Simulation summary

Task: estimate the r2SCAN+rVV10 result for trifluoroacetylacetone (enol) adsorbed on β-Si3N4(0001) with 6.0 NH2 and 6.0 NH per nm² (intact molecule, surface coverage 0.67 nm^-2) (remark: not checked against measurements; at best metastable, as a reacted form is lower in r2SCAN+rVV10).
Answer: adsorption energy (negative if bound) -0.58 eV

Task: estimate the rev-vdW-DF2//r2SCAN+rVV10 result for HCl adsorbed on bare amorphous HfO2 (coverage 0.84 per nm², intact) (remark: not checked against measurements; one small patch, and a learned potential made the glass; at best metastable, as a reacted form is lower in r2SCAN+rVV10).
Answer: adsorption energy (negative if bound) -0.49 eV